First-principles data

Formula, Symmetry, System, Method, Surface formation energy [J/m²]
fluorite-type CuAl2, Fm-3m, (331) surface, r2SCAN, 1.48